Simulation summary

Formula	Symmetry	Theory	Result
Ba2Sn3O8	C2/m	r2SCAN+U	average volume per atom 16.2 Å^3/atom
monoclinic Hg5In2S8	C2	DFT-r2SCAN	density ρ 6.29 g/cm^3; energy relative to competing phases 47 meV atom⁻¹; atomisation energy per atom 2.43 eV atom⁻¹
TaNiB2	Pnma	r2SCAN+rVV10	shear modulus 201 GPa; Young modulus 496 GPa
triclinic CuZn3InS5	P1	DFT-r2SCAN	bulk modulus 76 GPa